freestanding GaN thin film with (0001) orientation and 7 cation layers derived from the wurtzite structure (P63mc), 2×2 cell, with 3 × (OH⁻ added on the positive face and H⁺ added on the negative face), doped with 1 Sc for Ga per 35 Å² cell, dopants in the outermost cation layer at the polarization's positive face by one-shot HSE06 on r2SCAN+rVV10 orbitals and geometries (remark: the same calculation in r2SCAN+rVV10 missed its lab check) → energy of segregation from the centre of the film (negative if favourable) -2.082 eV per Sc